{"formula": "Mn5Pt3", "sg": "P4/mmm, no. 123", "xc": "PBEsol+DMFT", "largest lasting moment of a d shell in the paramagnet [μB]": 3.537, "largest instantaneous moment of a d shell [μB]": 3.705}
{"formula": "Mg2CdCu4O7", "sg": "R3m, no. 160", "xc": "PBEsol+DMFT", "largest lasting moment of a d shell in the paramagnet [μB]": 0.943, "largest instantaneous moment of a d shell [μB]": 0.977}
{"formula": "VWMoMn", "sg": "P4_2/mmc, no. 131", "xc": "PBEsol+DMFT", "largest lasting moment of a d shell in the paramagnet [μB]": 0.190, "largest instantaneous moment of a d shell [μB]": 1.964, "mass enhancement of the quasiparticles": 1.188}
{"formula": "VTaMnGe", "sg": "F-43m", "xc": "PBEsol+DMFT", "largest lasting moment of a d shell in the paramagnet [μB]": 1.294, "largest instantaneous moment of a d shell [μB]": 2.390, "mass enhancement of the quasiparticles": 1.807}
{"formula": "Tl-2212 (Ba2CaCu2Tl2O8)", "case": "at a pressure of 8 GPa", "xc": "PBEsol+DMFT", "largest lasting moment of a d shell in the paramagnet [μB]": 0.109, "largest instantaneous moment of a d shell [μB]": 0.716, "mass enhancement of the quasiparticles": 1.354}
{"formula": "Nb6CuP2", "sg": "P-62m, no. 189", "xc": "PBEsol+DMFT", "largest lasting moment of a d shell in the paramagnet [μB]": 0.138, "largest instantaneous moment of a d shell [μB]": 1.740, "mass enhancement of the quasiparticles": 1.113}
{"formula": "NbPd2", "sg": "Immm, no. 71", "xc": "PBEsol+DMFT", "largest lasting moment of a d shell in the paramagnet [μB]": 0.134, "largest instantaneous moment of a d shell [μB]": 1.764, "mass enhancement of the quasiparticles": 1.115}
{"formula": "CrGeF4", "sg": "C2/c, no. 15", "xc": "PBEsol+DMFT", "remark": "not the ground state", "largest lasting moment of a d shell in the paramagnet [μB]": 3.933, "largest instantaneous moment of a d shell [μB]": 3.959}
{"formula": "Hf2Mn3Fe", "sg": "R-3m, no. 166", "case": "under biaxial strain of +2.25% in the (10-10) plane, other dimensions fixed", "xc": "PBEsol+DMFT", "largest lasting moment of a d shell in the paramagnet [μB]": 1.030, "largest instantaneous moment of a d shell [μB]": 2.283, "mass enhancement of the quasiparticles": 2.051}
{"formula": "Rh4Pt3", "sg": "Imm2, no. 44", "xc": "PBEsol+DMFT", "largest lasting moment of a d shell in the paramagnet [μB]": 0.198, "largest instantaneous moment of a d shell [μB]": 1.319, "mass enhancement of the quasiparticles": 1.162}
{"formula": "Co2Ga2Se5", "sg": "P-3m1", "case": "on the lattice of Mn2Ga2Se5", "xc": "PBEsol+DMFT", "largest lasting moment of a d shell in the paramagnet [μB]": 1.088, "largest instantaneous moment of a d shell [μB]": 1.663, "mass enhancement of the quasiparticles": 3.757}
{"formula": "SrNbNO2", "sg": "Ima2, no. 46", "case": "at a pressure of 5 GPa", "xc": "PBEsol+DMFT", "largest lasting moment of a d shell in the paramagnet [μB]": 0.029, "largest instantaneous moment of a d shell [μB]": 1.468}
{"formula": "Co3Si", "sg": "P6_3/mmc, no. 194", "xc": "PBEsol+DMFT", "largest lasting moment of a d shell in the paramagnet [μB]": 0.271, "largest instantaneous moment of a d shell [μB]": 1.435, "mass enhancement of the quasiparticles": 1.529}
{"formula": "Zr2NiSi", "sg": "Pmma", "xc": "PBEsol+DMFT", "largest lasting moment of a d shell in the paramagnet [μB]": 0.058, "largest instantaneous moment of a d shell [μB]": 1.038, "mass enhancement of the quasiparticles": 1.071}
{"formula": "ScFeC2", "sg": "Amm2, no. 38", "case": "under biaxial strain of +0.8% in the (001) plane", "xc": "PBEsol+DMFT", "largest lasting moment of a d shell in the paramagnet [μB]": 0.516, "largest instantaneous moment of a d shell [μB]": 1.790, "mass enhancement of the quasiparticles": 1.523}
{"formula": "Zr2CoAs2", "sg": "P6_3/mmc, no. 194", "xc": "PBEsol+DMFT", "largest lasting moment of a d shell in the paramagnet [μB]": 0.521, "largest instantaneous moment of a d shell [μB]": 1.406, "mass enhancement of the quasiparticles": 1.928}